Computed values

Formula, Symmetry, Case, Functional, Remark, Result
Si, -, "point defect Ir(i), total magnetization (μB): 0 for q = +1, 1 for q = 0", r2SCAN, the spin is unsure, mass-weighted structural difference ΔQ = (Σ mi ΔR_i²)^½ between charge states +1 and 0 1.93 amu^½ Å; largest single-atom relaxation between charge states +1 and 0 0.11 Å
amorphous SiO2 with 4.1 OH per nm², -, "dimethylbis(methylcyclopentadienyl)hafnium adsorbed on a full inhibitor layer of bis(dimethylamino)dimethylsilane (bound by SiMe2(NMe2)2 + H* → SiC4H12N* + C2H7N; 2.1 per nm²), 1.45 nm² cell, gas at 10 Pa", transition-state theory on r2SCAN+rVV10, not checked against measurements; one patch of a glass that a learned potential made; the slab has a lower form; with estimated vibrations, "log10 of the equilibrium fractional coverage by the intact molecule at 250 °C, ignoring reactions -6.9"
the reaction CH3CH2CH2CH* → CH3CH2CH2C* + H* on Si-terminated TiSi(210) (axes b < c < a), -, -, harmonic transition-state theory on optB88-vdW//rev-vdW-DF2, the same calculation in rev-vdW-DF2 missed its lab check on barriers, "log10(k1/s⁻¹), forward step, T = 200 °C 4.3; log10(k1/s⁻¹), forward step, T = 300 °C 5.9; log10(k1/s⁻¹), forward step, T = 400 °C 7.0; log10 of the reverse rate constant in s⁻¹ at 300 °C, per site at unit coverages 8.5"
Cl transfer from TiCpCl3* to Al(CH3)2Cl* giving TiCpCl2* and Al(CH3)2Cl2* on Al-terminated γ-TiAl(110), -, -, harmonic transition-state theory on RPBE//rev-vdW-DF2, "may include the slab's own magnetism; the program warned about an electronic state; a lower minimum lies just before the saddle; only an estimate, as no saddle converged; further bonds break past the saddle", "common logarithm of the rate constant of the forward reaction in s⁻¹ per site, at 200 °C and unit coverages 1.7; common logarithm of the rate constant of the forward reaction in s⁻¹ per site, at 300 °C and unit coverages 3.3; common logarithm of the rate constant of the forward reaction in s⁻¹ per site, at 400 °C and unit coverages 4.5"
"indium zinc oxide (amorphous, 1 In per 3 Zn)", -, "O atom (bonded to 3 In and 1 Zn at 1.98 to 2.19 Å), sample 2, generated by quenching, no defect introduced", r2SCAN, such values missed their lab check; a learned potential made the glass, C_Q (e²qQ/h) of ¹⁷O -1.40 MHz; EFG asymmetry parameter η 0.79
CH3NC(CH2)NCH adsorbed on Ru(10-11), -, -, optB88-vdW//rev-vdW-DF2, the same calculation in rev-vdW-DF2 missed its lab check, "ΔEf (vs. CH4(g), NH3(g), H2(g)) 3.41 eV"
single F-for-O substitution in an amorphous oxide with cation composition In:Ga:Zn = 3:1:2, -, "Fermi level at the conduction-band minimum, relative to ½F2 and ½O2", HSE06 (relaxed in HSE06), "a learned potential made the glass; not checked against measurements; some sites trap no further electrons; some of its traps are shallow in r2SCAN, and may ionise in a larger cell", standard deviation of the site-dependent formation energy for the charge state q = -1 0.63 eV
4H-SiC, -, "F(C)–V(C) center, most favourable atomic arrangement for each defect charge", DD-r2SCAN, not checked against measurements, "min eig(Pij), elastic dipole tensor, q = -1, EF − E_VBM = 0 (positive for expansion) -3.0 eV; middle eigenvalue of the elastic dipole tensor, charge state -1, EF at the valence band maximum (positive for lattice expansion) 5.1 eV; most positive principal value of the elastic dipole tensor for charge state -1, Fermi level pinned at the VBM (positive for an expansive defect) 15.8 eV"
the gas-phase dissociative ionization e⁻ + SiCl(NMe2) → SiCl⁺ + NMe2 + 2 e⁻, -, -, r2SCAN-D4//ωB97X-D3(BJ), not checked against measurements, reaction threshold energy from thermochemistry at 0 K 11.29 eV
clean NiAl(110), -, "C atom (bonded to 3 H and N; one of 8 alike) of intact adsorbed Zr(NMe2)4, adsorbed at an areal density of 1.08/nm²", PBEsol ΔSCF on r2SCAN+rVV10 geometries, "its lab check passed, but had no case like this", C 1s core-level binding energy relative to EF (calibrated against one experimental peak) 285.30 eV
the Σ9 (221)[1-10] symmetric tilt grain boundary in rock-salt TaC, -, -, PBEsol, not checked against measurements, work of separation of the interface 5.48 J m⁻²
reaction SiCl2I* → SiClI* + Cl* on Si-terminated ZrSi2(021) (axes c < a < b), -, -, RPBE//rev-vdW-DF2, not checked against measurements, ΔE_rxn (species adsorbed separately) -0.74 eV
clean Co(0001) surface, -, "reaction MoCl5 → MoCl4* + Cl* at a full inhibitor layer of bis(dimethylamino)dimethylsilane (bound by SiMe2(NMe2)2 → SiC6H17N2* + ½ H2; 0.7 per nm²), 1.47 nm² surface unit cell", optB88-vdW//r2SCAN+rVV10, not checked against measurements; its electronic state is in doubt; other bonds change too, barrier height measured from the adsorbed state -0.10 eV
HfCl4 adsorbed on bare Al(111), -, "coverage 0.91 per nm², intact", rev-vdW-DF2, -, shortest Hf-Al bond length between adsorbate and surface 2.88 Å
In-substituted wurtzite AlN (33.3% cation-site substitution), -, "(0001) film with εxx = εyy = +2% in the film plane, one Al32In16N48 SQS supercell, all dipoles reversed together via the layered hexagonal structure", r2SCAN+rVV10, this method missed its lab check; real films switch at far lower fields, "intrinsic coercive field from the maximum slope of the switching path, forward 32.1 MV/cm; theoretical intrinsic coercivity from the steepest slope of the polarization-reversal path, backward 32.6 MV/cm"
gaseous TaI4, -, name: tantalum tetraiodide, B2GP-PLYP-D3(BJ)//ωB97X-D3(BJ), "not checked against measurements; probably a little low, as the bonds to iodine come out too short", EA_v 1.94 eV; vertical detachment energy of the anion 2.29 eV
gaseous GaH(NH2), -, name: amidohydridogallium, r2SCAN-D4//ωB97X-D3(BJ), not checked against measurements, vertical ionization potential 8.15 eV; adiabatic IE 6.92 eV; EA_v 0.67 eV; electron affinity E(optimized neutral) − E(optimized anion) 1.11 eV; vertical detachment energy of the anion 1.44 eV
atomic nitrogen overlayer on the Ni/Si-terminated (010) surface of NiSi (b < a < c setting), -, 1.16 nm² surface supercell, harmonic free energies on RPBE//rev-vdW-DF2, "not checked against measurements; rough, and ignores reactions", equilibrium surface coverage at 200 °C under 10 Pa of N2 0.0 per nm²; equilibrium surface coverage at 300 °C under 10 Pa of N2 0.0 per nm²; equilibrium surface coverage at 400 °C under 10 Pa of N2 0.0 per nm²
a 5-atom Ag cluster on monolayer MoS2, -, unreacted with the surface, PBEsol, the same calculation in r2SCAN+rVV10 missed its lab check; the flat form isn't level, energy of the heaped or upright form less the flat-lying form -0.04 eV
single F-for-O substitution in an amorphous oxide with cation composition In:Ga:Zn = 1:1:2, -, "in place of an O atom that was bonded to Ga at 1.84 and 1.88 Å and Zn at 1.97 Å, Fermi level at the bottom of the conduction band, with 1/2 F2 and 1/2 O2 as references", r2SCAN, a learned potential made the glass; not checked against measurements; one site in one model; in a larger cell the conduction band may take its electrons, formation energy in charge state -1 1.04 eV
gas-phase ligand exchange via proton transfer ScCl3 + (CH3)2NNH2 → Sc(CH3N(CH3)NH)Cl2 + HCl, -, -, collision-limit rate theory on PBE0-D3(BJ)//ωB97X-D3(BJ), "the same calculation in ωB97M-V missed its lab check on rates; no saddle was found, and the real rate may be far lower; the pair may be trapped as a complex", upper bound on log10 k_HPL at 100 °C (k in cm³/molecule/s) -12.6; upper bound on log10 k_HPL at 200 °C (k in cm³/molecule/s) -12.1; upper bound on log10 k_HPL at 300 °C (k in cm³/molecule/s) -11.8; upper bound on log10 k_HPL at 400 °C (k in cm³/molecule/s) -11.5
HfZrO4, Pc, "N on O's site, polar orthorhombic phase, Hf and Zr in alternate (001) planes, charge +3, at a 3-fold site of O, C1 symmetry, local vibrational mode: the 2nd highest of 2, mainly a stretch of O-N", RPBE at r2SCAN's lattice, "its lab check passed, but had no case like this; the structure may be metastable in r2SCAN; may lie within the host's longitudinal optical band", harmonic wavenumber ν̃ 791 1/cm
"amorphous silicon nitride with 20 at.% incorporated H (SiN:H, simulated as Si44N62H26)", -, "reaction Si-H + CH3OH → Si-OCH3 + H2 of one molecule with one Si-H bond, at one 1.47 Å bond picked for a low transition state, with the attacked Si bonded to 1 H and 3 N, and the leaving H to 1 Si, in the product", r2SCAN+rVV10, the glass is a bond-switching model, distance between the attacked Si and the O of the molecule 1.63 Å
"amorphous mixed oxide of indium, gallium and zinc in the atomic proportions 2:2:1", -, "Ga atom (bonded to 5 O; 3.87 Å from the defect) at interstitial H (charge -1; as H on metal; nearest metals In at 2.0 Å, Ga at 2.1 Å, In at 2.2 Å, Ga at 2.6 Å and Ga at 3.0 Å)", r2SCAN, "not checked against measurements; a learned potential made the glass; usually not the lowest form at this charge; without the cell's charged background, about 0.2 eV higher per unit of positive charge; with the core hole its sign may differ", Ga 1s XPS binding energy shift (initial-state approximation) referenced to the mean of all Ga sites in the defect-free film -0.28 eV; initial-state gallium 1s core-electron binding energy minus that of the same atom without the defect -0.17 eV